{"formula": "gas-phase reaction Al(C2H5)F2 → Al(C2H5)F + F", "xc": "RPBE//PBE0-D3(BJ)", "remark": "not checked against measurements", "reaction enthalpy at 298 K [kJ/mol]": 621.3}
{"formula": "monoclinic HfO2", "case": "selenium on the oxygen site (SeO), 0 charge state, on the oxygen site with 3 hafnium neighbors between 2.04 and 2.14 Å", "xc": "r2SCAN meta-GGA", "remark": "such values missed their lab check", "initial-state O 1s binding-energy shift from the perfect crystal (one atom 2.7 Å from the defect's centre) [eV]": -0.20, "initial-state O 1s binding-energy shift from the perfect crystal (one atom 2.8 Å from the defect's centre, the lower in value of 2 sorts there) [eV]": -0.24, "initial-state O 1s binding-energy shift from the perfect crystal (mean over 2 atoms 2.8 Å from the defect's centre, the higher in value of 2 sorts there) [eV]": -0.07, "initial-state O 1s binding-energy shift from the perfect crystal (mean over 2 atoms 2.9 Å from the defect's centre, the lower in value of 2 sorts there) [eV]": -0.14, "initial-state O 1s binding-energy shift from the perfect crystal (one atom 2.9 Å from the defect's centre, the higher in value of 2 sorts there) [eV]": 0.03, "initial-state O 1s binding-energy shift from the perfect crystal (one atom 3.0 Å from the defect's centre) [eV]": 0.00}
{"formula": "gas-phase dissociation Mo(MeCp)(CO)2(NO) → Mo(MeCp)(CO)(NO) + CO", "xc": "PBE0-D3(BJ)//ωB97X-D3(BJ)", "remark": "not checked against measurements", "bond dissociation energy at 0 K [eV]": 2.33}
{"formula": "indium gallium zinc oxide (InGaZnO4)", "sg": "P2/m", "case": "chromium on the gallium site (CrGa), Ga and Zn ordered in rows, charge +1, spin 1, about Cs symmetry, nucleus: O with 1 Cr at 1.75 Å and 2 Zn at 2.04 Å, 1.75 Å from the atom with the most spin", "xc": "DD-PBE0 on HSE06 geometries", "isotropic ¹⁷O hyperfine coupling a [MHz]": 2.04, "axial ¹⁷O hyperfine coupling b (A∥ = a + 2b) [MHz]": -7.09, "quadrupole coupling eQVzz/h of ¹⁷O [MHz]": 5.52, "net spin on the atom (in its Voronoi cell) [electrons]": -0.003}
{"formula": "clean C54 TiSi2(001) surface", "case": "C atom (bonded to 2 H, C and Al, and to Ti of the surface) of intact adsorbed AlEt3, 0.64 nm⁻² coverage", "xc": "r2SCAN+rVV10", "remark": "the thin slab distorts; the surface is metastable, as it has a lower form", "shortest bond length C-H [Å]": 1.10, "longest bond length C-H [Å]": 1.12, "bond length C-C [Å]": 1.54, "bond length C-Al [Å]": 2.08, "bond length C-Ti (to the surface) [Å]": 2.46, "height above the adsorbate-free surface's top heavy atom [Å]": 2.5}
{"formula": "4H-SiC", "sg": "P6_3mc", "case": "magnesium on the carbon site (MgC), Wyckoff 2a site with 4 Si neighbours, mean distance 1.89 Å, chemical potentials set to the elemental phases", "xc": "rev-vdW-DF2 with HSE06 band edges", "remark": "not checked against measurements", "formation energy with Fermi level in mid gap [eV]": 8.45, "most stable charge with Fermi level in mid gap [e]": 2}
{"formula": "uncoated Cu2O(111) substrate", "case": "ordered monolayer of the thiol C4H10S (R-SH → RS* + H*, R = butyl, H* on a surface anion)", "xc": "r2SCAN+rVV10 on rev-vdW-DF2 geometries", "remark": "not checked against measurements; a non-stoichiometric surface may be more stable; a small difference, which magnifies errors; at one density or more, the molecules pull a cation off the surface, and may etch it; at one density or more, includes a rearrangement of the surface", "reaction energy per added molecule (on going from 3.23 to 4.84 per nm², negative if favourable) [eV]": -1.9}
{"formula": "reaction Al(C2H5)(EtCp)* → Al(EtCp)* + C2H5* on Al/Ni-terminated NiAl(110)", "xc": "RPBE//rev-vdW-DF2", "activation barrier from the adsorbed reactant [eV]": 0.26}
{"formula": "amorphous In-Ga oxide (In:Ga = 1:2)", "case": "metal with a share of the trapped electrons at interstitial H (charge -1; with two electrons trapped on metals)", "xc": "LAK on r2SCAN geometries", "remark": "such values missed their lab check, which had only other elements; a learned potential made the glass; some sites may ionize in a larger cell; most sites include a lasting rearrangement of the glass; most sites are probably less stable than at charge +1", "size of the quadrupole coupling C_Q of ¹¹⁵In (mean over 12 sites where that is In) [MHz]": 283, "size of the quadrupole coupling C_Q of ¹¹⁵In (lowest of 12 sites where that is In) [MHz]": 139, "size of the quadrupole coupling C_Q of ¹¹⁵In (highest of 12 sites where that is In) [MHz]": 436, "scatter (1σ) of the size of the quadrupole coupling C_Q of ¹¹⁵In (over 12 sites where that is In) [MHz]": 77, "size of the quadrupole coupling C_Q of ¹¹⁵In (mean over the 3 sites where it's bonded to 3 O) [MHz]": 375, "size of the quadrupole coupling C_Q of ¹¹⁵In (mean over the 5 sites where it's bonded to 4 O) [MHz]": 281}
{"formula": "adsorbate-free Cu (111) facet", "case": "O atom (bonded to C and Hf, and to Cu of the surface; one of 2 alike) of intact adsorbed Hf(OMe)4, 1.14 nm⁻² coverage", "xc": "r2SCAN on r2SCAN+rVV10 geometries", "Bader charge of O (ground state) [e]": -1.22, "Bader charge of O (with the core hole, counting its charge) [e]": -0.75, "adsorbate's gain of Bader electrons with the core hole (which overstates the charge transfer)": 0.45}
{"formula": "gas-phase EI fragmentation HfF2Cl2 + e⁻ → [HfFCl2]⁺ + F + 2e⁻", "xc": "CCSD(T)//ωB97X-D3(BJ)", "remark": "not checked against measurements", "thermochemical threshold energy at 0 K [eV]": 14.78}
{"formula": "cubic BAs", "sg": "F-43m", "case": "tin on the boron site (SnB)", "xc": "DD-RSH-CAM", "remark": "this charge state isn't settled", "distance from the Sn atom to its nearest neighbour, As (charge 0) [Å]": 2.42, "displacement of the Sn atom from the lattice site (charge 0) [Å]": 0.03}
{"formula": "hafnium phosphide (Hf3P2)", "sg": "Pnma", "case": "relaxed using the r2SCAN functional, b the shortest axis and a the longest", "xc": "r2SCAN with spin–orbit coupling", "ballistic conductance per area (across the (001) plane) [×10¹⁵ S/m²]": 0.232, "ballistic conductance per area (across the (100) plane) [×10¹⁵ S/m²]": 0.227, "ballistic conductance per area (across the (010) plane) [×10¹⁵ S/m²]": 0.223, "ballistic conductance per area (across the (110) plane) [×10¹⁵ S/m²]": 0.225, "ballistic conductance per area (across the (101) plane) [×10¹⁵ S/m²]": 0.236, "ballistic conductance per area (across the (011) plane) [×10¹⁵ S/m²]": 0.230}
{"formula": "aluminum-doped ZrO2 in the polar Pca2_1 phase, Al on 6.25% of cation sites with compensating V_O on 1.56% of O sites", "case": "film constrained in plane to the (001) net of the polar phase, biaxially strained by +1%, own lowest-energy orientation, alloy modeled by one Zr30Al2O63 SQS", "xc": "r2SCAN meta-GGA", "remark": "not checked against measurements", "shortest edge of the pseudocubic cell [Å]": 5.031, "middle edge of the pseudocubic cell [Å]": 5.105, "longest edge of the pseudocubic cell [Å]": 5.329}
{"formula": "palladium silicide (Pd2Si)", "sg": "P-62m", "case": "(20-21) slab, outer planes as cut: Pd/Pd2Si/Si/Pd at depths of 0.0/0.1/0.4/0.5 Å", "xc": "RPBE//rev-vdW-DF2", "remark": "not checked against measurements", "work function [eV]": 4.5, "experimental value": "Pd2Si (P-62m): work function = 5.1 eV (approximate mid-value of reported values)"}
{"formula": "imidazole adsorbed on bare Mo(110)", "case": "0.89 intact molecules per nm²", "xc": "r2SCAN+rVV10", "net Bader charge on the adsorbate [e]": -1.25, "work function change on adsorption [eV]": -0.83}
{"formula": "one H2S molecule on free-standing nanoporous graphene (one C6 ring removed, 6 pore-edge C atoms replaced by O)", "xc": "r2SCAN+rVV10", "remark": "r2SCAN+rVV10 missed its lab check on the few such cases measured", "energy relative to the free gas (at the transition state for passing through) [eV]": 0.96, "adsorption energy (in its physisorption well, negative if bound) [eV]": -0.261, "barrier to pass through the sheet from its physisorption well [eV]": 1.22}
{"formula": "Al2O3 on In0.5Ga0.5As(001) (As-term.)", "case": "As atom (bonded to 1 Al at 2.43 Å, 1 Ga at 2.44 Å and 1 In at 2.61 Å; 4.5 Å from the defect's centre; 1.0 Å into the In0.5Ga0.5As from the interface) at an As dangling bond (backed by one Al, one Ga and one In) (charge -1; 0.8 Å into the In0.5Ga0.5As from the interface) in a stack", "xc": "HSE06 ΔSCF", "remark": "atoms' shifts narrowly missed their lab check; one small model of the interface; the alloy is an ordered stand-in", "core-level As 3d binding-energy shift (relative to the mean line inside the In0.5Ga0.5As without the defect) [eV]": -0.90}
{"formula": "pyridine(ads) on the bare (110) facet of Ta", "case": "0.81 intact molecules per nm²", "xc": "rev-vdW-DF2", "remark": "the same calculation in r2SCAN+rVV10 missed its lab check", "adsorption energy (negative if bound) [eV]": -3.38}
{"formula": "the gas-phase reaction NbBr → Nb + Br", "xc": "a collision-limit estimate on r2SCAN-D4//PBE0-D3(BJ)", "remark": "not checked against measurements; spin-orbit coupling is treated only roughly", "log10 of an upper bound on the high-pressure rate constant in s⁻¹ (200 °C)": -26.6, "log10 of an upper bound on the high-pressure rate constant in s⁻¹ (300 °C)": -19.5, "log10 of an upper bound on the high-pressure rate constant in s⁻¹ (400 °C)": -14.4}
{"formula": "strontium aluminum silicide (SrAlSi)", "sg": "P-6m2", "case": "r2SCAN-relaxed structure", "xc": "r2SCAN with spin–orbit coupling + Boltzmann transport with a constant mean free path", "remark": "the same calculation in r2SCAN missed its lab check; the mean Hall coefficient's sign depends on the scattering that is assumed", "ordinary weak-field Hall coefficient at 295 K (negative if electron-like) (field along a) [×10⁻¹⁰ m³/C]": 0.511, "ordinary weak-field Hall coefficient at 295 K (negative if electron-like) (field along c) [×10⁻¹⁰ m³/C]": -2.67, "ordinary weak-field Hall coefficient at 295 K (negative if electron-like) (averaged over directions) [×10⁻¹⁰ m³/C]": -0.551}
{"formula": "the reaction CCCO* → C2* + CO* on Ru(10-15)", "xc": "RPBE//rev-vdW-DF2", "activation barrier from the adsorbed reactant [eV]": 0.25}
{"formula": "reaction (Cp)* → cyclo[CCHCHCHCH]* + H* on Rh(111) precovered with 4.0 CO per nm²", "case": "surface cell area 1.01 nm²", "xc": "rev-vdW-DF2", "C-H distance in the transition state (breaking bond) [Å]": 1.72, "magnitude of the transition state's imaginary frequency (rigid slab) [cm-1]": 780, "net Bader charge on the adsorbate in the transition state [e]": -0.03, "zero-point correction to the forward barrier [eV]": -0.18}
{"formula": "α-cristobalite SiO2(101) with 4.9 single silanols per nm²", "case": "O atom (in C6H20HfN3O3Sn; bonded to H and Hf; one of 2 alike) of the adsorbed product of the step Hf-O-H* + Sn(NMe2)4 → Hf-O-Sn(NMe2)3* + HNMe2 (earlier: HfCl4 binds at O-H and loses Cl as HCl, then H2O replaces the grafted group's Cl with OH, releasing HCl (three times)), coverage 0.61 per nm²", "xc": "r2SCAN on r2SCAN+rVV10 geometries", "remark": "the product may have lower forms", "Bader charge of O (ground state) [e]": -1.31, "Bader charge of O (with the core hole, counting its charge) [e]": -0.78, "adsorbate's gain of Bader electrons with the core hole (which overstates the charge transfer)": 0.13}